At the r2SCAN level, C1 In8 Mo12 O48 (P1) (treated as non-magnetic) shows a density of 3.80 g/cm³ and a cohesive energy of 5.30 eV/atom.
At the r2SCAN level, Au1 Gd1 Zn2 (Cmcm) shows a density of 10.57 g/cm³, an energy above competing phases of 10 meV/atom, a cohesive energy of 3.16 eV/atom and a states at Fermi level of 0.64 per eV per atom.
According to r2SCAN, Pd5 Se1 Tl1 (P4/mmm) has a density of 11.45 g/cm³, an energy above competing phases of 5 meV/atom, a cohesive energy of 3.84 eV/atom and a states at Fermi level of 0.44 per eV per atom.
According to r2SCAN, Ag1 In2 Sc1 (P4/mmm) has a density of 7.56 g/cm³, an energy above competing phases of 29 meV/atom, a cohesive energy of 3.28 eV/atom and a states at Fermi level of 0.56 per eV per atom.
According to PBE0, O32 Th1 Zr15 (P1) has a density of 6.10 g/cm³ and an energy above competing phases of 26 meV/atom.
At the r2SCAN level, CaBN (Cmcm) shows a density of 2.86 g/cm³, an energy above competing phases of 84 meV/atom, a cohesive energy of 5.39 eV/atom and a states at Fermi level of 0.19 per eV per atom.
At the r2SCAN+rVV10 level, chalcopyrite CuBSe2 shows a density of 5.77 g/cm³ and a cohesive energy of 4.15 eV/atom.
At the r2SCAN level, Co1 Ga1 Ru6 (P4/mmm) shows a density of 11.45 g/cm³, an energy above competing phases of 199 meV/atom, a cohesive energy of 5.55 eV/atom and a states at Fermi level of 1.05 per eV per atom.
According to r2SCAN+U, Cr8 F48 La1 Ti7 (R-3) has a density of 3.64 g/cm³ and an energy above competing phases of 18 meV/atom.
According to vdW-DF-cx, Al1 Ca18 Ga17 S27 Se18 (P3m1) has a density of 3.61 g/cm³ and an energy above competing phases of 37 meV/atom.
According to r2SCAN+rVV10, AgBi5S8 (F-43m) has a density of 6.06 g/cm³, an energy above competing phases of 65 meV/atom and a cohesive energy of 3.25 eV/atom.
At the r2SCAN+rVV10 level, defect chalcopyrite CdAl2Se4 (I-4) shows a density of 4.49 g/cm³, an energy above competing phases of -22 meV/atom and a cohesive energy of 3.75 eV/atom. Experimentally, it has a density of 4.54 g/cm³ (defect chalcopyrite).
At the r2SCAN+rVV10 level, Bi4 Si1 Te7 (P-3m1) shows a density of 7.31 g/cm³, an energy above competing phases of 77 meV/atom and a cohesive energy of 2.86 eV/atom.
At the r2SCAN level, Cd5 S4 Se1 (R3m) shows a density of 4.90 g/cm³, an energy above competing phases of 7 meV/atom and a cohesive energy of 2.76 eV/atom.
At the r2SCAN level, Ta24W7Mo (Fm-3m) shows a density of 17.11 g/cm³, an energy above competing phases of 28 meV/atom, a cohesive energy of 7.93 eV/atom and a states at Fermi level of 1.02 per eV per atom.
At the r2SCAN level, Ba2 Li6 Mg1 (C2/m) shows a density of 2.01 g/cm³, an energy above competing phases of 26 meV/atom, a cohesive energy of 1.69 eV/atom and a states at Fermi level of 0.59 per eV per atom.
At the r2SCAN level, In4 Mn5 Pd10 Sb1 (R-3m) shows a density of 9.79 g/cm³, an energy above competing phases of 12 meV/atom, a cohesive energy of 4.01 eV/atom and a states at Fermi level of 0.40 per eV per atom.
At the r2SCAN level, B2 Ba1 O5 Zn1 (C2) shows a density of 4.27 g/cm³, an energy above competing phases of 3 meV/atom and a cohesive energy of 5.96 eV/atom.
At the r2SCAN level, Ba4 Cu1 (Cmce) (treated as non-magnetic) shows a density of 3.68 g/cm³, a cohesive energy of 2.37 eV/atom and a states at Fermi level of 1.36 per eV per atom.
At the r2SCAN+U level, CdMn15O4F24 (Cm) shows a density of 4.52 g/cm³ and an energy above competing phases of 6 meV/atom.
At the r2SCAN level, Ba1 Mg1 O8 Si2 Sr2 (P-3m1) shows a density of 4.71 g/cm³, an energy above competing phases of -16 meV/atom and a cohesive energy of 6.08 eV/atom.
At the r2SCANh level, Ag16Cd8RhSi7O32 (P1) shows a density of 6.74 g/cm³ and an energy above competing phases of 83 meV/atom.
At the r2SCAN level, C6 Ta5 Ti1 (C2/m) shows a density of 12.94 g/cm³, an energy above competing phases of 1 meV/atom, a cohesive energy of 8.25 eV/atom and a states at Fermi level of 0.29 per eV per atom.
At the r2SCAN+rVV10 level, Al3 Sb3 Zr10 (P-62m) shows a density of 6.55 g/cm³, an energy above competing phases of 32 meV/atom, a cohesive energy of 5.62 eV/atom and a states at Fermi level of 0.45 per eV per atom.
According to r2SCAN, Ca2 Ga3 Zn1 (Cm) has a density of 4.73 g/cm³, an energy above competing phases of -1 meV/atom, a cohesive energy of 2.91 eV/atom and a states at Fermi level of 0.31 per eV per atom.
According to r2SCAN+rVV10, Ce1 Cl2 H1 (P63/mmc) has a density of 4.02 g/cm³, an energy above competing phases of -13 meV/atom and a cohesive energy of 4.40 eV/atom.
According to revTPSS, Mn1 Ni5 (Cmmm) has a density of 9.04 g/cm³ and a states at Fermi level of 0.79 per eV per atom.
At the r2SCAN+rVV10 level, Pu1 Te3 (Cmcm) shows a density of 8.54 g/cm³, an energy above competing phases of -17 meV/atom, a cohesive energy of 3.77 eV/atom and a states at Fermi level of 0.40 per eV per atom.
At the r2SCAN level, Ag3PO4 (P-43n) shows a density of 6.37 g/cm³, an energy above competing phases of 12 meV/atom and a cohesive energy of 4.14 eV/atom. Measurements on it find a density of 6.37 g/cm³ (cubic, 298 K).
At the r2SCAN level, Ge1 O4 Si1 (I-4) shows a density of 2.98 g/cm³, an energy above competing phases of 50 meV/atom and a cohesive energy of 5.69 eV/atom.
According to r2SCAN, Cd8 Cu16 Sn7 Te32 Ti1 (I-42m) has a density of 5.94 g/cm³, an energy above competing phases of 24 meV/atom and a cohesive energy of 2.96 eV/atom.
According to r2SCAN, Heusler MgNi2In has a density of 7.45 g/cm³, an energy above competing phases of 16 meV/atom, a cohesive energy of 3.53 eV/atom and a states at Fermi level of 0.57 per eV per atom.